Simulation summary

Compound  Space group  lab value  Theory  εs
V2NiO6  C2/m  -  r²SCAN+U, with HSE06's ε∞  12.9
CdBaGeS4  Ama2  -  r²SCAN+rVV10  8.8
CsZr2Ti3NbO13  P-1  -  r²SCANh  14.1
MoTe2  R3m  MoTe2 (2H, P63/mmc): static permittivity 22.3 (in the basal plane, infrared reflectivity)  HSE06+D3  17.9
Re2Mo4Mg5O24  P-1  -  DFT (r2SCAN)  4.5
AgCl  P63/mmc  AgCl (Fm-3m): static permittivity 12.3 (at 2 MHz)  DFT (r2SCAN)  8.7
AlMgCaNaS4  Pc  -  DFT (r2SCAN)  7.1
Mg3CaO4  Pm-3m  -  DFT (r2SCAN)  17.2
rhombohedral WLaN3  -  -  r²SCANh  71.1
ordered CuBTe0.5Se1.5  P21  -  hybrid DFT (HSE06)  8.9
In5Ge5Si5AsP4  Pmn21  -  r²SCAN+rVV10  13.7
Pb2InPaS6  P21/c  -  DFT (PBEsol)  50.5
TiCuO3  P-1  -  HSEsol  20.8
SnTiO3  R3m  -  r²SCANh  59.5
TaTi2FeO8  Cmmm  -  r²SCAN+U, with PBEsol+U's ε∞  92.9
KNa2CaFe2(PO4)3  C2/c  -  r²SCAN+U, with HSE06's ε∞  9.0